When F substituting for O (site 2 of 3) in Ta2O5 (space group Cmmm) (20% F) is calculated with SCAN, the total magnetic moment per cell is 0.920 μB and the largest single-site spin moment (m_max) is 0.583 μB. We ran PET-MAD-S 1.6 (machine-learned potential) on the (010) surface plane of InSe (indium(II) selenide) (space group Pnnm, No. 58) (t_film = 11.1 Å) and found that its surface energy is 0.77 J m⁻². When an isolated sheet of MgNSe3 (space group R-3, No. 148) (1 monolayer) is calculated with LDA (remark: doubtful: it includes the strain energy of another functional's geometry), the formation energy per atom is -0.01 eV atom⁻¹. We ran r2SCAN+D3(BJ) on a sheet of InGaSe2 (space group P-3m1) (3 layers) (remark: doubtful) and found that its electron affinity is 4.57 eV.